First-principles data

LiDyS2 in R-3m was studied in r²SCAN, where its density equals 4.77 g/cm³ and its energy above competing phases equals -53 meV/atom.
Within PBE, portlandite (hydrated lime) is found to have a net magnetic moment of 0.00 μB/atom.
C3O3N3Cl3 in Cm was studied in r²SCAN+D4, where its computed band gap equals 3.59 eV.
TiBeB in Pnma was studied in PBE, where its volume equals 9.7 Å³/atom.
Within r²SCAN+U, PbCr2O4 in P2/c is found to have a density of 6.91 g/cm³.
LaAgOTe in P4/nmm was studied in r²SCAN+rVV10, where its bulk modulus equals 71 GPa.
Within r²SCAN+rVV10, Mg5TeO6(TeO3)2 in P3 is found to have a bulk modulus of 54 GPa.
Within r²SCAN, ZrTi2O2 in Cmmm is found to have an energy above competing phases of 31 meV/atom and a states at Fermi level of 0.33 per eV per atom.